Calculated properties

At the HSE06 hybrid DFT level, Cu2InRuO6 [P-1] shows a calculated direct gap E_g^dir of 2.24 eV.